First-principles data

Calculations on S diffusion along the Σ5 (310)[001] symmetric tilt grain boundary in fcc Ag with RPBE (remark: the same calculation in r2SCAN missed its lab check) yield a vacancy-mediated migration barrier of substitutional S on Ag sites along [001], as an S–vacancy pair of 0.33 eV, a vacancy-mediated migration barrier of substitutional S on Ag sites along [1-30], as an S–vacancy pair of 0.38 eV and a S interstitial/interstitialcy migration energy, [001] direction of 0.23 eV.